Crystal; Symmetry; Case; Theory; Result
TiSnS4; P-3m1; -; LDA; minimum optical phonon frequency ω_min at the Γ point (imaginary modes negative) 35.66 1/cm
SrCa2F6; I4/mmm; -1% biaxial strain in the (001) plane; PET-MAD-S 1.6 (machine-learned potential); average volume per atom 14.2 Å^3/atom
CdIn2Se2Te2; C2; -1.5% uniaxial strain along [100]; PBEsol+D3(BJ); "orientationally averaged effective hole mass (harmonic average) 0.116 m_0; strain energy 1.325 meV/atom; σ (uniaxial, tension positive) -0.955 GPa"
ScCdInO4; R3m; +1.6% biaxial strain in the (0001) plane; SevenNet-l3i5+D3(BJ) (machine-learned potential); "strain energy 5.330 meV/atom; mean in-plane stress (negative in compression) 3.727 GPa"
InAl2P2As; P3m1; -; PET-OMat-S (machine-learned potential); "Hill shear modulus 37.60 GPa; Young's modulus (Voigt–Reuss–Hill average) 95.33 GPa; stiffness matrix element C11 124.7 GPa; stiffness matrix element C12 42.93 GPa; stiffness matrix element C13 36.05 GPa; stiffness matrix element C33 135.8 GPa"
AlB2P2As; Imm2; -1% uniaxial strain along [010]; PBEsol; "strain energy 1.075 meV/atom; σ (uniaxial, tension positive) -2.251 GPa"
AuAg2Cu2In7; P2; -; PET-OMAD-S (machine-learned potential); average volume per atom 20.0 Å^3/atom
AuAgAl4; Cccm; -; PBE; computed energy band gap 0.00 eV
Cd4SeSTe2; P4/mmm; -; r2SCAN; "density 6.769 g/cm3; average nearest-neighbor distance 2.922 Å; cell parameter a 5.852 Å; cell parameter along the c axis 5.843 Å; average distance from the Cd site to its 6 nearest neighbors 2.925 Å"
A7 elemental antimony; -; -2% biaxial strain in the (0001) plane; PBE; mean Fermi velocity ⟨v_F⟩ 6.465 10⁵ m/s
RuCuAl4; I422; -; PET-OMat-S (machine-learned potential); K_0 76 GPa
Al2NP; R3m; -; PET-MAD-S 1.6 (machine-learned potential); average volume per atom 14.9 Å^3/atom